First-principles data

TaP [P6̄m2] was studied in DFT-r2SCAN, where its net magnetization equals 0.00 μB/atom.
Within DFT-HSE06, BaCa(CO₃)₂ [P1̄] is found to have a computed E_gap of 6.72 eV.
MgSiF₆ [P312] was studied in DD-r2SCANH, where its computed E_gap equals 14.74 eV.
Lu₄I₅Cl₇ [C2] was studied in DFT-HSE06, where its computed minimum direct band gap equals 4.35 eV.
MoSiO5 [P4/n] was studied in DFT-r2SCAN, where its computed E_gap equals 2.64 eV.
LaCr₂Si₂ [I4/mmm] was studied in DFT-PBE, where its net magnetization equals 0.00 μB/atom.
Within DFT-r2SCAN, Cd₂B₂O₅ [Pc] is found to have a net magnetization of 0.00 μB/atom.
Within r2SCAN+rVV10, Li₄VBr₆F [I4̄m2] is found to have a site magnetic moment (max.) of 1.82 μB and a saturation magnetisation μ_0M_s of 0.00 T.